{"compound": "gaseous IrHCl2", "system": "name: dichlorohydridoiridium", "method": "ωB97M-V without VV10//ωB97X-D3(BJ)", "electric dipole moment [D]": 0.16}
{"compound": "pair of neutral K and La atoms in vacuum", "system": "lowest state found, a positive value means La is the positive end of the dipole", "method": "scalar-relativistic r2SCAN", "dipole moment at a separation of 0.6 Å [D]": -1.06, "dipole moment at a separation of 0.7 Å [D]": -1.15, "dipole moment at a separation of 0.8 Å [D]": 0.50, "dipole moment at a separation of 0.9 Å [D]": 1.76, "dipole moment at a separation of 1 Å [D]": 2.86, "dipole moment at a separation of 1.1 Å [D]": 3.54}